DFT results

Within RPBE at r2SCAN's lattice, S on a lattice site adjacent to Sb on a lattice site (S_Si–Sb_Si) in diamond cubic Si [Fd-3m, no. 227] (trigonal C_3v center, charge q = 0) is found to have a mean distance from S to 3 Si neighbours (for the defect's S, 64-site cell) of 2.329 Å.